Simulation summary

According to PW91, a neutral Ni-on-Pd antisite in PdNiSi in P31m (27-atom cell, from the pure elements) (remark: doubtful: it includes the strain energy of another functional's geometry) has a defect formation energy of 0.01 eV.